DFT results

amorphous SiO2 with 4.1 OH/nm², reaction O-H* + MoCp2H2 → O-MoH(C5H5)2* + H2 (MoCp2H2 = bis(cyclopentadienyl)dihydridomolybdenum) at a full inhibitor layer of (dimethylamino)trimethylsilane (bound by SiMe3(NMe2) + H* → SiC3H9* + C2H7N; 2.8 per nm²), less one molecule per cell,, 1.45 nm² cell; optB88-vdW//r²SCAN+rVV10 (remark: not checked against measurements; a spectator ligand has slipped on or left its metal; one patch of a glass that a learned potential made; the slab has a lower form); transition-state energy (relative to the separated reactants) 1.41 eV; activation barrier (from the adsorbed state) 2.34 eV; shift of the transition-state energy by the inhibitor (inhibited less uninhibited surface, each at its best site) 1.59 eV
bare W(110), reaction [CH3O3S]* + Mo(CO)6 → [CH3O3S]Mo(CO)5* + CO at a full inhibitor layer of methanesulfonic acid (bound by MeSO3H → CH3SO3* + ½ H2; 6.1 per nm²), 1.48 nm² cell; optB88-vdW//r²SCAN+rVV10 (remark: not checked against measurements); transition-state energy (relative to the separated reactants) 0.73 eV; activation barrier (from the adsorbed state) 1.20 eV; reaction energy (from the separated reactants to the adsorbed products) 0.30 eV; reaction energy (from the separated reactants to the separated products) 0.52 eV
bare Ru(0001), reaction HfCp(NMe2)3 → C11H22HfN3* + H* (by C-H scission; HfCp(NMe2)3 = (cyclopentadienyl)tris(dimethylamido)hafnium) at a full inhibitor layer of (dimethylamino)trimethylsilane (bound by SiMe3(NMe2) → SiC5H14N* + ½ H2; 1.9 per nm²), 1.57 nm² cell; rev-vdW-DF2//r²SCAN+rVV10 (remark: not checked against measurements; an unconfirmed saddle; the inhibitors move aside, over an unknown barrier); transition-state energy (relative to the separated reactants) 0.64 eV; activation barrier (from the adsorbed state) 0.72 eV; shift of the transition-state energy by the inhibitor (inhibited less uninhibited surface, each at its best site) 2.98 eV
amorphous Al2O3 with 7.2 OH/nm², reaction [C6H5N]H* + Hf(NMe2)4 → [C6H5N]Hf(NMe2)3* + HNMe2 (Hf(NMe2)4 = tetrakis(dimethylamido)hafnium) at a full inhibitor layer of aniline (bound by aniline + OH* → C6H6N* + H2O; 4.5 per nm²), less one molecule per cell,, 1.11 nm² cell; r²SCAN+rVV10 (remark: not checked against measurements; one patch of a glass that a learned potential made; the slab has a lower form); transition-state energy (relative to the separated reactants) 0.97 eV; activation barrier (from the adsorbed state) 1.73 eV; reaction energy (from the separated reactants to the adsorbed products) 0.54 eV; reaction energy (from the separated reactants to the separated products) 0.34 eV